First-principles data

rev-vdW-DF2 gives cyclo[CH(O)CHCHCHCHCH]* → C₆H₆* + O* on Rh(211) an oxygen-carbon distance in the activated complex (bond being broken) of 1.85 Å, an absolute value of the transition-state imaginary frequency, frozen slab of 433 cm^-1, a net atomic Bader charges summed over the adsorbate in the transition state of -0.69 e and a ZPE correction to Ea,fwd of -0.04 eV.